DFT results

- clean Si(001)-2×1 with rebonded SB steps, reaction Si3H8(g) → SiH(SiH3)2* + H* (dissociative adsorption) at two neighbouring rebonded atoms at a step's foot (bare Si and bare Si), 4.73 nm² cell: r2SCAN+rVV10 (remark: other bonds change too; the steps were kept buckled, though a level form with spins is lower in some methods) R(Si-Si) in the transition-state geometry, new bond 3.22 Å, d(H–Si) at the TS (bond formed) 1.75 Å, transition-state interatomic distance of the Si–H bond broken in the reaction 1.66 Å, lower bound on the magnitude of the imaginary frequency at the transition state 53 1/cm
- amorphous InGaZnO4 of low density (4.75 g/cm³), O atom (bonded to 2 In, 1 Ga and 1 Zn at 1.90 to 2.31 Å), defect-free, quenched sample 4: r2SCAN (remark: such values missed their lab check; a learned potential made the glass) ¹⁷O NMR quadrupolar coupling parameter C_Q 2.88 MHz, EFG tensor asymmetry 0.82
- Si–N bond rupture upon HF attack on the silicon nitride model compound Si(NHSiH3)3-NH2 in aqueous media, 3 further explicit waters, etchant at 1 mol/L, associative path: ωB97M-V/SMD//B3LYP-D4 (remark: this method missed its lab check; the change with temperature is unreliable; ωB97M-V's Si-N barriers are far below those from measured etch rates) maximum Gibbs energy rise from the reactants or any minimum to a later transition state at 80 °C 26.4 kJ mol⁻¹, lg(k/s⁻¹) per bond from Eyring theory at 80 °C and c(etchant) = 1 mol/L 9.0
- gas-phase dissociative electron attachment e⁻ + MoO(OEt) → MoO + OEt⁻: B2GP-PLYP-D3(BJ)//ωB97X-D3(BJ) (remark: not checked against measurements) thermodynamic energy threshold E_thr at 0 K 3.05 eV
- amorphous In-Ga-Zn-O (In:Ga:Zn = 2:1:1), O atom (bonded to 3 In and 1 Zn; 3.78 Å from the defect) at an O vacancy holding one H (charge +1; as H on metal; the missing O was bonded to 1 In, 1 Ga and 1 Zn; nearest metals Ga at 1.8 Å, In at 2.3 Å, Zn at 2.6 Å, Ga at 3.3 Å and Zn at 3.5 Å): HSE06 on r2SCAN geometries (remark: such values missed their lab check; a learned potential made the glass) ¹⁷O NMR quadrupolar coupling parameter C_Q -3.28 MHz
- reaction Ti(N(CH3)2)4(g) + 3 SiH3Cl(g) → TiSi2(s) + SiHCl3(g) + 4 CH3NCH2(g) + 6 H2(g): rev-vdW-DF2 (remark: this method missed its lab check, putting depositions too far uphill) electronic reaction energy ΔE_r 4.39 eV, reaction free energy at 200 °C with each gas at 1 bar -0.59 eV, reaction free energy at 300 °C with each gas at 1 bar -1.46 eV, reaction free energy at 400 °C with each gas at 1 bar -2.34 eV
- monoclinic HfO2, interstitial iron (Fe_{i}), charge +2, spin 2, about Ci symmetry, nucleus: Hf with 7 O at 2.03 to 2.24 Å, 3.79 Å from the atom with the most spin, mean of 2 alike: PBEsol on HSE06 geometries (remark: hardly checked against measurements for such a metal; the isotropic part lacks core polarization) isotropic hyperfine coupling constant of ¹⁷⁷Hf 2.09 MHz, axial part (A∥ − A_iso)/2 of the ¹⁷⁷Hf hyperfine tensor 0.30 MHz
- Ca-doped SrTiO3 perovskite (4 Ca replacing Sr per 8 f.u.), one quasi-random cell, (110) film clamped to the lattice of SrRuO3, space group P1: r2SCAN+rVV10 (remark: not checked against measurements; functionals give different space groups; for one orientation of the dopants) effective coordination number (ECN) of calcium 8.2, maximum displacement d_max of Ca from its ideal site 0.48 Å, average Ti–ligand bond length 1.945 Å, minimum bond length around Ti 1.816 Å, effective coordination number (ECN) of titanium 5.5, maximum displacement d_max of Ti from its ideal site 0.19 Å
- gas-phase oxidative addition MoCp2 + H2O → MoHCp2(OH): r2SCAN-D4//ωB97X-D3(BJ) (remark: the same calculation in ωB97M-V missed its lab check on activation energies) ΔH‡ (298 K, singlet path, vs. separated reactants) 28.3 kJ mol⁻¹
- amorphous In-Zn-O with In:Zn = 1:5, O atom (bonded to 1 In and 3 Zn; 2.74 Å from the defect) at interstitial H (charge -1; as a hydroxyl; nearest metals Zn at 2.4 Å, Zn at 2.5 Å, In at 2.6 Å, Zn at 2.7 Å and In at 2.9 Å): LAK on r2SCAN geometries (remark: such values missed their lab check; a learned potential made the glass; it may ionize in a larger cell; metals trap two of the electrons, and in HSE06 such forms are almost never as stable as charge +1) ¹⁷O NMR quadrupolar coupling parameter C_Q 2.24 MHz
- an isolated pair of neutral Cd and Bi atoms, lowest electronic state found: scalar-relativistic r2SCAN HOMO energy at 1.5 Å -5.29 eV, HOMO energy at 1.6 Å -5.10 eV, HOMO energy at 1.8 Å -4.82 eV, HOMO energy at 2 Å -4.59 eV, HOMO energy at 2.2 Å -4.39 eV, HOMO energy at 2.4 Å -4.22 eV
- reaction C2H4* + O* → CH2CH* + OH* on the W(110) surface: harmonic transition-state theory on rev-vdW-DF2 (remark: this method missed its lab check on barriers) log10 of the forward rate constant in site⁻¹ s⁻¹ at 200 °C and unit coverages -0.9, log10 of the forward rate constant in site⁻¹ s⁻¹ at 300 °C and unit coverages 1.6, log10 of the forward rate constant in site⁻¹ s⁻¹ at 400 °C and unit coverages 3.3, 300 °C reverse rate constant per site at unit coverages, log10(k/s⁻¹) 6.9
- EtOH adsorbed on a free monolayer of WSe2, coverage 0.66 per nm², intact: rev-vdW-DF2//r2SCAN+rVV10 (remark: not checked against measurements) adsorbate binding energy E_b (more negative = stronger binding) -0.26 eV
- AgCd (space group Pm-3m), r2SCAN structure: HSE06 + Boltzmann transport with a constant mean free path (remark: not checked against measurements; the lattice has imaginary phonons at 295 K in one or more functionals) transverse orbital magnetoresistance Δρ/ρ at Bλ = 100 T nm (averaged over three axes) 0.71 %, transverse orbital magnetoresistance Δρ/ρ at Bλ = 1000 T nm (averaged over three axes) 17 %, longitudinal orbital magnetoresistance Δρ/ρ at Bℓ = 100 T nm, averaged over three axes 0.18 %, longitudinal orbital magnetoresistance Δρ/ρ at Bℓ = 1000 T nm, averaged over three axes 6.7 %
- amorphous In-Zn-O with In:Zn = 1:2, In atom (bonded to 5 O; to 6 O without the defect; 2.65 Å from the defect) at an O vacancy holding two H (charge +2; as one H on metal and a hydroxyl; the missing O was bonded to 2 In and 2 Zn; nearest metals Zn at 2.0 Å, In at 2.1 Å, In at 2.6 Å, Zn at 3.0 Å and Zn at 3.0 Å): HSE06 on r2SCAN geometries (remark: such values missed their lab check, which had only other elements; a learned potential made the glass) ¹¹⁵In quadrupolar coupling constant C_Q -264 MHz
- periclase (MgO), chromium at the magnesium position (Cr_{Mg}), in its lowest form at each charge: r2SCAN (remark: not checked against measurements) (0/+1) thermodynamic transition level above the valence band edge 4.05 eV, pressure dependence of the (+1/0) level above E_V, d(E_T − E_V)/dP 23 meV/GPa, ∂(E_CBM − ε(+1/0))/∂P 38 meV/GPa